Simulation summary

Within HSE06, (Ga, V) co-doped monoclinic Hf<sub>0.5</sub>Zr<sub>0.5</sub>O<sub>2</sub> (P21/c) with 9.38% Ga and 9.38% V on the cation sites (stress-free, one quasi-random Hf13Zr13Ga3V3O64 cell) is found to have a direction-averaged clamped-strain static permittivity of 21.0, a smallest eigenvalue of the static ε<sub>r</sub> tensor at zero strain change of 16.2, an intermediate principal value of the clamped static dielectric tensor of 21.9 and a greatest principal value of the static relative permittivity tensor at zero strain change of 24.7.